Simulation summary

pair of neutral Mn and Ba atoms in vacuum, lowest electronic state found, relative to the separate atoms by scalar-relativistic Hartree-Fock (remark: not checked against measurements) → interaction potential at an internuclear distance of 2.2 Å 4.350 eV, interaction potential at an internuclear distance of 2.4 Å 2.928 eV, interaction potential at an internuclear distance of 2.6 Å 1.909 eV
amorphous Si3N4 film surface with NH2 and NH site densities of 4.3 and 4.3 nm⁻², respectively, MoO2Cl2 adsorbed on a full inhibitor layer of pinacolborane (bound by HBpin + H* → BC6H12O2* + H2; 1.7 per nm²), less one molecule per cell,, 1.16 nm² cell, gas at 10 Pa by transition-state theory on HSE06-D3(BJ)//r2SCAN+rVV10 (remark: not checked against measurements; one patch of a glass that a learned potential made; the slab has a lower form; with estimated vibrations) → log10 of the equilibrium fractional coverage by the intact molecule at 400 °C, ignoring reactions -0.5
Au substituting for Si at the Σ13 (510)[001] symmetric tilt grain boundary in diamond-cubic Si, most stable site, charge 0, one solute atom per 1.51 nm² by r2SCAN → nearest Si neighbour distance from the Au solute 2.46 Å, Bader charge on the Au solute atom -0.94 e, Hirshfeld magnetic moment of the Au solute 0.14 μB, gold solute atomic volume from Voronoi analysis 23.6 Å3
cubic yttrium sesquioxide, Ru replacing Y, on the 8a site with 6 O neighbours at a mean 2.28 Å, with the pure elements as reservoirs by HSE06 (remark: a hybrid suits this metal reservoir poorly; not checked against measurements) → formation energy at the VBM for charge state -3 22.10 eV, formation energy at the VBM for charge state -4 27.71 eV
interstitial F in amorphous In-Ga-Zn oxide (In:Ga:Zn = 5:1:6), at a site where it rests at charge -1 as a fluoride ion, with F bonded to Zn at 2.12 Å, In at 2.12 Å, Fermi level at the conduction band minimum, against ½F2 by HSE06 (relaxed in HSE06) (remark: a learned potential made the glass; not checked against measurements; one site in one model) → E^f (q = -1) -2.81 eV
hydroxylated alpha-Al2O3 (0001) surface with 15.3 bridging OH groups per square nanometre, reaction O-H* + O-Zr(NMe2)3* → (O)2Zr(NMe2)2* + HNMe2 (later ligand exchange; following O-H* + Zr(NMe2)4 → O-Zr(NMe2)3* + HNMe2; the grafted Zr is bonded to one O and two OH of the surface), 1.37 nm² cell by ωB97M-V//r2SCAN+rVV10 (remark: not checked against measurements) → energy of reaction to the separated products 0.75 eV, energy of reaction to the separated products, best of the sites examined 0.25 eV, energy of reaction to the adsorbed products (desorption not included) -0.13 eV, E_des (product) 0.87 eV
initially bare GaAs(110) surface at HF coverage of 6.7 nm⁻², 1.35 nm² cell by r2SCAN+rVV10 → q_As from Bader analysis before modification, averaged over surface As that will bond to 1 added H -0.63 e, Q_Bader (mean, after modification) of surface As bonded to 1 added H -0.29 e, average backbond length to Ga before the modification for surface As bound to 1 of the added H (intact backbonds only) 2.435 Å, average backbond length to Ga after the modification for surface As bound to 1 of the added H (intact backbonds only) 2.435 Å
gaseous NiCl2, name: nickel dichloride by CCSD(T)//ωB97X-D3(BJ) (remark: not checked against measurements; a ground state's spin is unsure) → IE_ad 11.57 eV
indium zinc oxide (amorphous, 1 In per 3 Zn), Zn atom (neighbours O at 1.94, 1.96 and 2.03 Å; H at 1.64 Å; nearest metal Zn at 2.79 Å; 1.64 Å from the defect) at an O vacancy holding two H (charge 0; as two H on metals; the missing O was bonded to 2 In and 2 Zn; nearest metals Zn at 1.9 Å, Zn at 2.3 Å, In at 2.4 Å, In at 2.6 Å and Zn at 2.7 Å) by r2SCAN ΔSCF (remark: not checked against measurements; a learned potential made the glass; includes a lasting rearrangement of the glass) → E_B(Zn 2p) − ⟨E_B(Zn 2p, defect-free film)⟩ 0.16 eV
TaAl3 (tantalum trialuminide) (I4/mmm), D022 structure, in tension along [110], other stresses relaxed by PBEsol → σ_true (tension, ε = 15%) 23.2 GPa, σ_true (tension, ε = 17.5%) 23.8 GPa, σ_true (tension, ε = 20%) 23.5 GPa, σ_true (tension, ε = 22.5%) 22.0 GPa
the seventh transition state in the aqueous cleavage of the Si-N bond of Si(NH2)F2-NH2 (a cluster model of silicon nitride) by water (helped by H3PO4), 3 further explicit waters, etchant at 1 mol/L, associative path; at this point: Si-N breaks by B3LYP-D4/C-PCM → Si(central)–N(leaving) bond length 2.964 Å, absolute value of the imaginary frequency 121 cm-1
gas-phase conversion of TiF4 to Ti(SiHCl2)F3 via silylation by SiH2Cl2 with release of HF by ωB97X-D3(BJ) → reaction entropy change ΔS at 298 K and a pressure of 1 bar 7.8 J/(mol K), ZPE contribution to the enthalpy of reaction -2.9 kJ/mol